[GFN1-xTB (tight binding)] Ag₂CdI₄ (I4̄2m), biaxially strained by +2.4% in the (100) plane, cell otherwise fixed: lowest Γ-point phonon frequency excluding acoustic modes (imaginary reported as negative) = 35.74 cm^-1
[r²SCAN] Mg₃Zn₃S₂Te₃Se (Cm), +2% strain along [010], no Poisson relaxation: lowest Γ-point phonon frequency excluding acoustic modes (imaginary reported as negative) = 42.53 cm^-1, ε_∞ (isotropic average) = 5.600, directionally averaged long-wavelength refractive index = 2.366